{"compound": "MoPd", "space_group": "Pmma", "method": "GGA-PBEsol", "average DOS within approximately ±0.2 eV of the Fermi level [states/eV per atom]": 0.811, "mean magnitude of the group velocity on the Fermi surface [10⁵ m/s]": 3.666, "VRH shear modulus G [GPa]": 111.8, "E_Hill [GPa]": 293.3, "Hill-averaged Poisson ratio": 0.311, "longitudinal sound velocity v_l (polycrystalline) [km s⁻¹]": 5.974}
{"compound": "InMg₄Zn₃", "space_group": "P4/mmm", "method": "HSE", "average DOS within approximately ±0.2 eV of the Fermi level [states/eV per atom]": 0.332}
{"compound": "AgPd₃Ta₂", "space_group": "P4mm", "method": "rev-vdW-DF2", "average DOS within approximately ±0.2 eV of the Fermi level [states/eV per atom]": 0.571}
{"compound": "CuNbRh₂", "space_group": "P4/mmm", "method": "DFT-LDA", "average DOS within approximately ±0.2 eV of the Fermi level [states/eV per atom]": 0.245, "mean magnitude of the group velocity on the Fermi surface [10⁵ m/s]": 5.043}
{"compound": "InY₂Zn", "space_group": "P4/mmm", "system": "-2.4% uniaxial strain along [001]", "method": "r²SCAN", "average DOS within approximately ±0.2 eV of the Fermi level [states/eV per atom]": 0.631, "mean magnitude of the group velocity on the Fermi surface [10⁵ m/s]": 3.659, "strain energy per atom [meV atom⁻¹]": 2.430, "uniaxial stress (tension positive) [GPa]": -1.514}
{"compound": "CaLa₂Se₃", "space_group": "P-3m1", "system": "on the lattice of BaLa2Se3", "method": "DFT-LDA", "average DOS within approximately ±0.2 eV of the Fermi level [states/eV per atom]": 0.495}
{"compound": "Ca₂HfN₄V", "space_group": "P2/m", "system": "on the lattice of Ca2HfTaN4", "method": "r2SCAN+rVV10", "remark": "doubtful: the cells may be in different spin or electronic states, so their differences needn't come from the stated change", "average DOS within approximately ±0.2 eV of the Fermi level [states/eV per atom]": 0.157}
{"compound": "tantalum disilicide", "space_group": "P4/nmm", "method": "GGA-PBEsol", "average DOS within approximately ±0.2 eV of the Fermi level [states/eV per atom]": 0.327, "directionally averaged bare plasma frequency [eV]": 4.240, "intraband plasma energy for polarisation parallel to the basal plane [eV]": 4.650, "unscreened plasma frequency along c [eV]": 3.268, "directionally averaged resistivity–mean free path product [10⁻¹⁶ Ω m²]": 15.96, "in-plane ρλ product [10⁻¹⁶ Ω m²]": 13.46, "experiment": "TaSi2 (P6222): plasma energy 2.6 eV (optical), plasma energy 2.7 eV (optical)"}
{"compound": "InSb₂Zr", "space_group": "Amm2", "method": "GGA-PBEsol", "average DOS within approximately ±0.2 eV of the Fermi level [states/eV per atom]": 0.329, "mean magnitude of the group velocity on the Fermi surface [10⁵ m/s]": 6.838, "VRH shear modulus G [GPa]": 40.97, "E_Hill [GPa]": 105.0, "directionally averaged bare plasma frequency [eV]": 4.508, "directionally averaged resistivity–mean free path product [10⁻¹⁶ Ω m²]": 19.88}
{"compound": "Ti3Al2", "space_group": "R-3m", "method": "DFT-LDA", "average DOS within approximately ±0.2 eV of the Fermi level [states/eV per atom]": 1.035, "maximum local spin moment [Bohr magnetons]": 0.000}
{"compound": "AsGeLa₂Pd₂", "space_group": "P-6m2", "method": "LAK", "average DOS within approximately ±0.2 eV of the Fermi level [states/eV per atom]": 0.496}
{"compound": "HfSe₅TeTiZr", "space_group": "P1", "system": "on the lattice of HfZrTiTeS5", "method": "HSE06+D3(BJ)", "average DOS within approximately ±0.2 eV of the Fermi level [states/eV per atom]": 0.097}
{"compound": "CrIr₅", "space_group": "Cmmm", "system": "on the lattice of CrCu5", "method": "optB88-vdW", "average DOS within approximately ±0.2 eV of the Fermi level [states/eV per atom]": 0.764}
{"compound": "FeNiPt", "space_group": "I4mm", "system": "+2.4% biaxial strain in the (110) plane, other dimensions held", "method": "r²SCAN", "average DOS within approximately ±0.2 eV of the Fermi level [states/eV per atom]": 0.740, "mean magnitude of the group velocity on the Fermi surface [10⁵ m/s]": 4.346, "spin polarization ratio near the Fermi energy [%]": -57.30, "maximum local spin moment [Bohr magnetons]": 3.273, "strain energy per atom [meV atom⁻¹]": 19.88, "mean in-plane stress σ_∥ (positive = tensile) [GPa]": 9.664}
{"compound": "Heusler Au₂InY", "space_group": "Fm-3m", "method": "vdW-DF2", "average DOS within approximately ±0.2 eV of the Fermi level [states/eV per atom]": 0.519}
{"compound": "CaLaSe2", "space_group": "P4/mmm", "method": "SCAN+rVV10", "average DOS within approximately ±0.2 eV of the Fermi level [states/eV per atom]": 0.322, "mean magnitude of the group velocity on the Fermi surface [10⁵ m/s]": 7.272}